Within r²SCAN+rVV10, CsCd4As3 (P4/mmm) is found to have a G-modulus of 18 GPa and an elastic modulus of 47 GPa. TaN (P6_3/mmc) was studied in PBEsol, where its G-modulus equals 229 GPa and its elastic modulus equals 569 GPa. Experiment gives TaN (hcp) a Young's modulus of 575.6 GPa. CuV2O6 (C2/c) was studied in r²SCAN+U, where its G-modulus equals 31 GPa and its elastic modulus equals 82 GPa. Ba4Nb14O23 (Cmmm) was studied in r2SCAN, where its G-modulus equals 98 GPa and its elastic modulus equals 249 GPa. Mg6NiFeO8 (I4/mmm) was studied in r²SCAN+U, where its G-modulus equals 121 GPa and its elastic modulus equals 295 GPa. Within r2SCAN, pyrochlore Nd2Ir2O7 is found to have a G-modulus of 72 GPa and an elastic modulus of 194 GPa. Cd3AsI2Br (Pm) was studied in r²SCAN+rVV10, where its G-modulus equals 7 GPa and its elastic modulus equals 19 GPa. ScSb3Se6 (P21/c) was studied in r²SCAN+rVV10, where its G-modulus equals 13 GPa and its elastic modulus equals 35 GPa.